{"compound": "Ca4MgTe5", "space_group": "R-3m, rhombohedral", "method": "DFT-r2SCAN", "harmonic mean of the directional hole effective masses [m_0]": 0.397}
{"compound": "BeCdSe2", "space_group": "Pmn21, orthorhombic", "method": "HISS+SOC", "remark": "doubtful", "harmonic mean of the directional hole effective masses [m_0]": 0.415}
{"compound": "MgAg2SiSSe3", "space_group": "Cm, monoclinic", "method": "DFT-PBEsol", "remark": "doubtful", "harmonic mean of the directional hole effective masses [m_0]": 0.728}
{"compound": "Mg3HgO4", "space_group": "Cmmm", "method": "DFT-PBEsol", "remark": "doubtful", "harmonic mean of the directional hole effective masses [m_0]": 1.103}